Computed values

SrLuCuTe3 (Cmcm, #63) | r²SCAN+rVV10 | mean Bader charge on strontium atoms 1.49 e | mean Bader charge on lutetium atoms 1.80 e | mean Bader charge on copper atoms 0.14 e | mean Bader charge on tellurium atoms -1.15 e
Rb3Ba2NpS6 (C2/m, #12) | r²SCAN+rVV10 | mean Bader charge on rubidium atoms 0.80 e | mean Bader charge on barium atoms 1.46 e | mean Bader charge on neptunium atoms 2.08 e | mean Bader charge on sulfur atoms -1.24 e
Y4C2As (Cmcm) | r²SCAN | mean Bader charge on yttrium atoms 1.67 e | mean Bader charge on carbon atoms -2.31 e | mean Bader charge on arsenic atoms -1.96 e
C7NBrF4 (Pna2_1, #33) | r²SCAN+rVV10 | mean Bader charge on carbon atoms 0.55 e | mean Bader charge on nitrogen atoms -1.23 e | mean Bader charge on bromine atoms 0.10 e | mean Bader charge on fluorine atoms -0.67 e
Ni2SnS3 (P-3m1) | r²SCAN | mean Bader charge on nickel atoms 0.55 e | mean Bader charge on tin atoms 0.98 e | mean Bader charge on sulfur atoms -0.69 e
Y2VCo16 (R3m, #160) | r²SCAN | mean Bader charge on yttrium atoms 1.68 e | mean Bader charge on vanadium atoms 1.01 e | mean Bader charge on cobalt atoms -0.27 e
La3Ni2Rh2Si4 (Immm) | r²SCAN | mean Bader charge on lanthanum atoms 1.55 e | mean Bader charge on nickel atoms -0.53 e | mean Bader charge on rhodium atoms -1.21 e | mean Bader charge on silicon atoms -0.29 e
CaZnSbF (P4/nmm, #129) | r²SCAN | mean Bader charge on calcium atoms 1.60 e | mean Bader charge on zinc atoms 0.35 e | mean Bader charge on antimony atoms -1.07 e | mean Bader charge on fluorine atoms -0.89 e
CaNiAs (P-6m2, #187) | r²SCAN | mean Bader charge on calcium atoms 1.43 e | mean Bader charge on nickel atoms -0.37 e | mean Bader charge on arsenic atoms -1.06 e
Ta2NbRh (Fm-3m) | r²SCAN | mean Bader charge on tantalum atoms 0.75 e | mean Bader charge on niobium atoms -0.02 e | mean Bader charge on rhodium atoms -1.47 e
Ti4P3 (I-43d) | r²SCAN | mean Bader charge on titanium atoms 1.31 e | mean Bader charge on phosphorus atoms -1.75 e
Mg3Zr2Pt2 (R-3m, #166) | r²SCAN | mean Bader charge on magnesium atoms 1.48 e | mean Bader charge on zirconium atoms 1.46 e | mean Bader charge on platinum atoms -3.68 e